DFT results

An ordered monolayer of the phosphonic acid C18H39O3P (R-PO(OH)2 → RPO3H* + ½ H2, R = octadecyl) on bare Ir(111) (5.24 molecules per nm², 1 per cell) was studied in BEEF-vdW on rev-vdW-DF2 geometries (remark: this kind of calculation missed its lab check; such changes were mostly too negative), where its overlayer-induced change in work function ΔW equals -2.54 eV.